{"compound": "Ag0.625Cu0.375AlTe2", "space_group": "I-42d", "system": "disordered solid solution", "method": "r2SCAN+rVV10", "mean first-shell distance R for Cu–Te pairs [Å]": 2.59, "mean first-shell distance R for Ag–Te pairs [Å]": 2.76}
{"compound": "ScP0.25V0.75O4", "space_group": "I41/amd", "system": "disordered solid solution", "method": "DFT (r2SCAN)", "mean first-shell distance R for V–O pairs [Å]": 1.70, "mean first-shell distance R for P–O pairs [Å]": 1.54}
{"compound": "Sr0.029Hg0.971Se", "space_group": "F-43m", "system": "disordered solid solution", "method": "r2SCAN+rVV10", "mean first-shell distance R for Hg–Se pairs [Å]": 2.66, "mean first-shell distance R for Sr–Se pairs [Å]": 2.95}
{"compound": "Co0.5Pd1.5MnAl", "space_group": "Fm-3m", "system": "random alloy", "method": "DFT (r2SCAN)", "mean first-shell distance R for Co–Mn pairs [Å]": 2.57, "mean first-shell distance R for Co–Al pairs [Å]": 2.59, "mean first-shell distance R for Pd–Mn pairs [Å]": 2.65, "mean first-shell distance R for Pd–Al pairs [Å]": 2.64}
{"compound": "La0.25Gd1.75CuO4", "space_group": "I4/mmm", "system": "disordered solid solution", "method": "DFT (r2SCAN)", "mean first-shell distance R for Gd–O pairs [Å]": 2.28, "mean first-shell distance R for La–O pairs [Å]": 2.36}
{"compound": "Gd0.75In1.25O3", "space_group": "Ia-3", "system": "disordered solid solution", "method": "DFT (r2SCAN)", "mean first-shell distance R for In–O pairs [Å]": 2.21, "mean first-shell distance R for Gd–O pairs [Å]": 2.30}
{"compound": "Ni2.167Mn0.833V2O8", "space_group": "Cmce", "system": "random alloy", "method": "r2SCAN+U", "mean first-shell distance R for Ni–O pairs [Å]": 2.07, "mean first-shell distance R for Mn–O pairs [Å]": 2.14}
{"compound": "YV0.125Al0.875O3", "space_group": "Pnma", "system": "random alloy", "method": "r2SCAN+U", "mean first-shell distance R for V–O pairs [Å]": 1.99, "mean first-shell distance R for Al–O pairs [Å]": 1.91}
{"compound": "GaP0.067N0.933", "space_group": "P63mc", "system": "disordered solid solution", "method": "DFT (r2SCAN)", "mean first-shell distance R for Ga–N pairs [Å]": 1.96, "mean first-shell distance R for Ga–P pairs [Å]": 2.22}
{"compound": "PbSe0.629Te0.371", "space_group": "Fm-3m", "system": "disordered solid solution", "method": "r2SCAN+rVV10", "mean first-shell distance R for Pb–Te pairs [Å]": 3.21, "mean first-shell distance R for Pb–Se pairs [Å]": 3.10}
{"compound": "Mg0.246Ca0.754S", "space_group": "Fm-3m", "system": "random alloy", "method": "DFT (r2SCAN)", "mean first-shell distance R for Mg–S pairs [Å]": 2.72, "mean first-shell distance R for Ca–S pairs [Å]": 2.82}
{"compound": "Pb0.486Ba0.514Se", "space_group": "Fm-3m", "system": "random alloy", "method": "r2SCAN+rVV10", "mean first-shell distance R for Pb–Se pairs [Å]": 3.15, "mean first-shell distance R for Ba–Se pairs [Å]": 3.25}
{"compound": "Ag0.467Cu1.533ZnSnS4", "space_group": "I-42m", "system": "random alloy", "method": "DFT (r2SCAN)", "mean first-shell distance R for Ag–S pairs [Å]": 2.51, "mean first-shell distance R for Cu–S pairs [Å]": 2.30}
{"compound": "Bi0.35Lu0.65VO4", "space_group": "I41/a", "system": "disordered solid solution", "method": "DFT (r2SCAN)", "mean first-shell distance R for Lu–O pairs [Å]": 2.33, "mean first-shell distance R for Bi–O pairs [Å]": 2.43}
{"compound": "CdSi0.125Ge0.875P2", "space_group": "I-42d", "system": "disordered solid solution", "method": "DFT (r2SCAN)", "mean first-shell distance R for Ge–P pairs [Å]": 2.34, "mean first-shell distance R for Si–P pairs [Å]": 2.27}
{"compound": "MgGe0.25Ti0.75O3", "space_group": "R-3", "system": "disordered solid solution", "method": "DFT (r2SCAN)", "mean first-shell distance R for Ti–O pairs [Å]": 1.98, "mean first-shell distance R for Ge–O pairs [Å]": 1.92}
{"compound": "MoTe0.733S1.267", "space_group": "P63/mmc", "system": "disordered solid solution", "method": "r2SCAN+rVV10", "mean first-shell distance R for Mo–S pairs [Å]": 2.41, "mean first-shell distance R for Mo–Te pairs [Å]": 2.71}
{"compound": "Al0.5Ga0.5N", "space_group": "P63mc", "system": "random alloy", "method": "DFT (r2SCAN)", "mean first-shell distance R for Al–N pairs [Å]": 1.89, "mean first-shell distance R for Ga–N pairs [Å]": 1.95}
{"compound": "In6.25Ga0.75Te10", "space_group": "R32", "system": "disordered solid solution", "method": "r2SCAN+rVV10", "average In–In nearest-neighbor distance [Å]": 2.76, "mean first-shell distance R for In–Ga pairs [Å]": 2.65, "mean first-shell distance R for In–Te pairs [Å]": 2.82, "mean first-shell distance R for Ga–Te pairs [Å]": 2.66}
{"compound": "Zr0.641Ti0.359S2", "space_group": "P-3m1", "system": "disordered solid solution", "method": "r2SCAN+rVV10", "mean first-shell distance R for Ti–S pairs [Å]": 2.45, "mean first-shell distance R for Zr–S pairs [Å]": 2.55}
{"compound": "Sr4Hf0.714Ti2.286O10", "space_group": "I4/mmm", "system": "random alloy", "method": "DFT (r2SCAN)", "mean first-shell distance R for Hf–O pairs [Å]": 2.05, "mean first-shell distance R for Ti–O pairs [Å]": 1.96}
{"compound": "MgSiAs1.267P0.733", "space_group": "I-42d", "system": "disordered solid solution", "method": "DFT (r2SCAN)", "mean first-shell distance R for Mg–P pairs [Å]": 2.56, "mean first-shell distance R for Mg–As pairs [Å]": 2.61, "mean first-shell distance R for Si–P pairs [Å]": 2.26, "mean first-shell distance R for Si–As pairs [Å]": 2.35}
{"compound": "Pt0.943Po0.057S2", "space_group": "P-3m1", "system": "random alloy", "method": "r2SCAN+rVV10", "mean first-shell distance R for Pt–S pairs [Å]": 2.39, "mean first-shell distance R for Po–S pairs [Å]": 2.67}
{"compound": "Mn0.25V0.75O2", "space_group": "Pmma", "system": "disordered solid solution", "method": "r2SCAN+U", "mean first-shell distance R for V–O pairs [Å]": 1.93, "mean first-shell distance R for Mn–O pairs [Å]": 1.90}
{"compound": "Cu2Cd0.75Mn0.25SiS4", "space_group": "Pmn21", "system": "disordered solid solution", "method": "DFT (r2SCAN)", "mean first-shell distance R for Cd–S pairs [Å]": 2.54, "mean first-shell distance R for Mn–S pairs [Å]": 2.44}
{"compound": "AgGa0.1In0.9O2", "space_group": "R-3m", "system": "random alloy", "method": "DFT (r2SCAN)", "mean first-shell distance R for Ga–O pairs [Å]": 2.02, "mean first-shell distance R for In–O pairs [Å]": 2.18}
{"compound": "V0.25Zr0.75O2", "space_group": "P21/c", "system": "disordered solid solution", "method": "DFT (r2SCAN)", "mean first-shell distance R for Zr–O pairs [Å]": 2.14, "mean first-shell distance R for V–O pairs [Å]": 1.97}
{"compound": "Cu2Zn0.75Fe0.25GeSe4", "space_group": "I-42m", "system": "disordered solid solution", "method": "DFT (r2SCAN)", "mean first-shell distance R for Zn–Se pairs [Å]": 2.47, "mean first-shell distance R for Fe–Se pairs [Å]": 2.44}
{"compound": "BaMo0.2Zr0.8(PO4)2", "space_group": "C2/m", "system": "disordered solid solution", "method": "r2SCAN+U", "mean first-shell distance R for Mo–O pairs [Å]": 2.03, "mean first-shell distance R for Zr–O pairs [Å]": 2.08}
{"compound": "Sc0.208Y1.792O3", "space_group": "Ia-3", "system": "disordered solid solution", "method": "DFT (r2SCAN)", "mean first-shell distance R for Y–O pairs [Å]": 2.28, "mean first-shell distance R for Sc–O pairs [Å]": 2.18}
{"compound": "HfO0.744S1.256", "space_group": "P-3m1", "system": "disordered solid solution", "method": "r2SCAN+rVV10", "mean first-shell distance R for Hf–S pairs [Å]": 2.55, "mean first-shell distance R for Hf–O pairs [Å]": 2.10}
{"compound": "LaV0.5Co0.5O3", "space_group": "Pnma", "system": "random alloy", "method": "r2SCAN+U", "mean first-shell distance R for V–O pairs [Å]": 1.95, "mean first-shell distance R for Co–O pairs [Å]": 2.08}